Computed values

[AM05] SrMg2Ti2O7 [Cm], Cm order with 50% unlike pairs (remark: doubtful: it includes the strain energy of another functional's geometry): relative energy vs. Imm2 ordering = 90.73 meV atom⁻¹
[DFT-HSE06] Li3Y3Pd2PtSi3 [Cc] (remark: doubtful: it includes the strain energy of another functional's geometry): relative energy vs. Imm2 ordering = 0.041 meV atom⁻¹
[PBEsol+D3(BJ)] Na3BrI2 [P1], P1 order with 50% unlike pairs (remark: doubtful: it includes the strain energy of another functional's geometry): relative energy vs. Imm2 ordering = 1.717 meV atom⁻¹
[DFT-HSE06] Pb2CdS2Se [C2/m]: relative energy vs. Imm2 ordering = -1.926 meV atom⁻¹
[DFT-HSE06] Al5N3PAs [C2221]: relative energy vs. Imm2 ordering = -0.537 meV atom⁻¹
[WC] Li2GeTe3 [Cc] (remark: doubtful: it includes the strain energy of another functional's geometry): relative energy vs. Imm2 ordering = -31.70 meV atom⁻¹
[DFT-HSE06] Ba5Sr3Ca2Zn2 [I4mm], I4mm order with 53% unlike pairs (remark: doubtful: it includes the strain energy of another functional's geometry): relative energy vs. Imm2 ordering = 12.53 meV atom⁻¹
[AM05] In2AsPS6 [Pmmm] (remark: doubtful: it includes the strain energy of another functional's geometry): relative energy vs. Imm2 ordering = 1.599 meV atom⁻¹
[r²SCAN-L] ordered WS0.5Se1.5 [C2/m] (remark: doubtful: it includes the strain energy of another functional's geometry): relative energy vs. Imm2 ordering = -0.268 meV atom⁻¹
[OFR2] Ge2SnSSe2 [C2], C2 order with 56% unlike pairs (remark: doubtful: it includes the strain energy of another functional's geometry): relative energy vs. Imm2 ordering = -4.866 meV atom⁻¹
[r²SCAN+rVV10] LaCoNiGa5 [C2/m] (remark: doubtful: it includes the strain energy of another functional's geometry): relative energy vs. Imm2 ordering = -2.446 meV atom⁻¹
[PET-OMAD-S (machine-learned potential)] Cd2HgMg2S4Se [C2], C2 order with 50% unlike pairs: relative energy vs. Imm2 ordering = 5.722 meV atom⁻¹
[DFT-HSE06] Cu2SnTe3 [Cm], Cm order (remark: doubtful: it includes the strain energy of another functional's geometry): relative energy vs. Imm2 ordering = 64.61 meV atom⁻¹
[HISS] Sr4MgZn3Ge4 [Pmm2] (remark: doubtful: it includes the strain energy of another functional's geometry): relative energy vs. Imm2 ordering = 0.614 meV atom⁻¹
[PET-OMat-S (machine-learned potential)] Hg3S2Te [Cm]: relative energy vs. Imm2 ordering = 0.000 meV atom⁻¹
[DFT (LDA)] Nb2W2CN2 [P1] (remark: doubtful: it includes the strain energy of another functional's geometry): relative energy vs. Imm2 ordering = -14.78 meV atom⁻¹
[PET-OMat-S+D3(BJ) (machine-learned potential)] Ga5N2P2As [F222]: relative energy vs. Imm2 ordering = -2.682 meV atom⁻¹
[DFT (LDA)] LaYAl2O6 [Pmma], Pmma order with 33% unlike pairs (remark: doubtful: it includes the strain energy of another functional's geometry): relative energy vs. Imm2 ordering = 0.606 meV atom⁻¹
[PBEsol+D3(BJ)] LiGe2P3 [Cm] (remark: doubtful: it includes the strain energy of another functional's geometry): relative energy vs. Imm2 ordering = 65.36 meV atom⁻¹
[HSE12s] SbAs [Pmma], Pmma order with 33% unlike pairs (remark: doubtful: it includes the strain energy of another functional's geometry): relative energy vs. Imm2 ordering = 76.51 meV atom⁻¹
[DFT-HSE06] Cu2SiSe3 [Cc] (remark: doubtful: it includes the strain energy of another functional's geometry): relative energy vs. Imm2 ordering = -12.24 meV atom⁻¹
[vdW-DF3-opt2] Ti4Ag3Au5 [I4mm], I4mm order with 60% unlike pairs (remark: doubtful: it includes the strain energy of another functional's geometry): relative energy vs. Imm2 ordering = 1.549 meV atom⁻¹
[MS1] Cu2GeTe3 [Cm], Cm order (remark: doubtful: it includes the strain energy of another functional's geometry): relative energy vs. Imm2 ordering = 41.43 meV atom⁻¹
[MS1] SnPb2STe2 [C2/m], Immm order (remark: doubtful: it includes the strain energy of another functional's geometry): relative energy vs. Imm2 ordering = 9.155 meV atom⁻¹